Computed values

According to RPBE on r2SCAN geometries, vacancy-mediated Re diffusion in PtAl2 in Fm-3m (substituting for Al, as a complex with a vacant Al site) (remark: a structure wasn't relaxed in its final electronic state) has a transition-state rhenium magnetic moment of 0.3 μB.
According to r2SCAN, the point defect Re_i in V2AlC in P63/mmc has an atomic magnetic moment of rhenium of 0 μB, a relaxation volume of 17.8 Å^3, a closest Re-Al contact of 2.29 Å and a closest Re-V contact of 2.49 Å.